[r2SCAN meta-GGA] m-hafnium dioxide, defect pair of an Al-for-Hf substitution and a S-for-O substitution (Al_Hf–S_O), charge -1, on the O site with 4 Hf at 2.14 to 2.25 Å, atom: Hf with 6 O at 2.02 to 2.25 Å and 1 S at 2.48 Å, 2.5 Å from the defect: Bader charge of Hf (ground state) = 2.58 e, change in the Bader charge of Hf (from the perfect crystal) = -0.07 e